Calculated properties

Calculations on a free-standing 0.46 nm thick (111) film of Al in Fm-3m (2 atomic layers, 300 K, current along [10-1]) with DFT-r2SCAN (remark: not checked against measurements) yield a ballistic conductance per width of 10.1 G₀/nm, a ballistic conductance per cross-sectional area of 1.71 ×10¹⁵ S/m², a ratio to the bulk's ballistic conductance per area of 1.24 and a ratio to the bulk's conductivity (at the same constant relaxation time) of 1.05. With HSE06 ΔSCF on r2SCAN+rVV10 geometries, we obtain for a C atom (in C3H7AlO; bonded to H, O and 2 C) of the adsorbed product of the step O-AlMe(OiPr)* + H → O-Al(OiPr)* + CH4 (earlier: AlMe2(OiPr) monomer binds at O-H and loses Me as CH4) on α-cristobalite SiO<sub>2</sub>(101) surface with 4.9 single silanol groups per nm² (θ = 0.61 nm⁻²) (remark: not checked against measurements; the product may have lower forms) a core-level C 1s binding-energy shift (relative to C bonded to H, O and 2 C in gaseous AlMe2(OiPr)) of -0.13 eV. Calculations on the gas-phase reaction [Mg(SiMe3)2]2 → 2 Mg(SiMe3)2 with a collision-limit estimate on ωB97M-V//PBE0-D3(BJ) (remark: not checked against measurements; at the collision or kT/h limit) yield a log10 of an upper bound on the high-pressure rate constant in s⁻¹ (400 °C) of 13.1. Calculations on a C atom (in C10H24MoN3; bonded to 3 H and C; one of 6 alike) of reacted Mo(NtBu)2(NMe2)2 (split into C10H24MoN3 (on Mo) and C2H6N (on Mo)) on bare Mo(110) slab (θ = 0.65 nm⁻²) with r2SCAN on r2SCAN+rVV10 geometries (remark: other products may be lower) yield a Bader charge of C (ground state) of 0.01 e, a Bader charge of C (with the core hole, counting its charge) of -1.11 e, an adsorbate's gain of Bader electrons with the core hole (which overstates the charge transfer) of 0.57 and a range of the initial-state C 1s shifts over the like atoms (highest less lowest) of 0.30 eV. With DFT-r2SCAN, we obtain for an O atom (bonded to 1 In and 2 Ga; 3.37 Å from the defect) at an O vacancy (charge 0; the missing O was bonded to 3 In and 1 Ga; nearest metals In at 1.6 Å, In at 2.2 Å, In at 2.5 Å, Ga at 2.6 Å and Zn at 3.4 Å) in low-density amorphous InGaZnO<sub>4</sub> (4.75 g/cm³) (remark: such values missed their lab check; a learned potential made the glass) a quadrupole coupling C_Q of ¹⁷O of 3.90 MHz and a field-gradient asymmetry η of 0.62. With ωB97X-D3(BJ), we obtain for gaseous WCpH⁻ (doublet, anion of: (cyclopentadienyl)hydridotungsten) a Hirshfeld charge on the W atom of -0.14 e, a Hirshfeld charge on the cyclopentadienyl ligand of -0.63 e, a Hirshfeld charge on the lone H on the central W of -0.23 e, a Hirshfeld spin population on the W atom of 0.83, a Hirshfeld spin population on the cyclopentadienyl ligand of 0.17 and a Hirshfeld spin population on the lone H on the central W of 0.00. Calculations on Sb on Y's site in YAG (Y3Al5O12) in Ia-3d with DD-RSH-CAM yield a distance from the Sb atom to its nearest neighbour, O (charge +2) of 2.06 Å, a displacement of the Sb atom from the lattice site (charge +2) of 0.01 Å, a distance from the Sb atom to its nearest neighbour, O (charge 0) of 2.31 Å and a displacement of the Sb atom from the lattice site (charge 0) of 0.02 Å. With DFT-PBEsol, we obtain for a 2-atom Rh cluster on bare bixbyite In2O3(111) (minimum-energy geometry found, adsorbate–surface reaction allowed) (remark: the same calculation in r2SCAN+rVV10 missed its lab check; it reacts with the surface, and a lower structure may well be missing) a binding energy per atom against isolated adatoms (positive if bound) of 0.80 eV, an energy per atom relative to the bulk metal of 2.13 eV and a binding energy per atom against free atoms (positive if bound) of 4.55 eV.